Computed values

formula  system  method  remark  E_vac(with adsorbate) − E_vac(without adsorbate) [eV]
bare Si(100), with buckled dimers (p(2×2))  reacted SiF4 (split into F3Si (on Si) and F (on Si)), coverage 0.85 per nm²  r²SCAN on r²SCAN+rVV10 geometries  other products may be lower  0.43